First-principles data

With LDA, we obtain for the (001) surface of Mg5ZnGa6 (Immm) (19.0 Å film) a vacuum work function of 4.06 eV.
Calculations on N incorporated on the O sublattice (N_O) (site 4 of 8) in monoclinic CdZnGeO4 (Cm, #8) (N doping level: 6.25%) with AM05 yield a net spin magnetization integrated over the cell of 1 μ_B and a max. atomic spin moment ms of 0.566 μ_B.